Calculated properties

With DFT-LDA, we obtain for the (11-20) surface of NaLiBe2As2 in P-3m1 (7.6 Å film) an ionization potential of 4.66 eV.

With DFT (PBEsol), we obtain for Fe25Ir2 intermetallic in Immm, No. 71 (dopants close together) (remark: doubtful: the cells may be in different spin or electronic states, so their differences needn't come from the stated change) a pair interaction energy E_int (negative values indicate attraction) of -0.058 eV.